DFT-LDA gives MoSiC2 in P3m1 (remark: doubtful: it includes the strain energy of another functional's geometry) a formation energy per atom of 0.22 eV per atom.

DFT (PBE) gives Tm2Pt7Ni2Ge3 in C2/c a unit-cell parameter a of 13.23 angstrom, a cell parameter along the b axis of 7.692 angstrom, a unit-cell parameter c of 10.01 angstrom and a ∠(a, c) of the conventional cell of 116.9 degrees.

HSE03 gives InGaAlAs3 in P3m1 (in the InGaAlP3 lattice) a theoretical energy band gap of 1.35 eV.

PET-OMat-S (machine-learned potential) predicts that TaNb3As2P2 in Pmm2 has a mean atomic volume of 17.0 Å³/atom.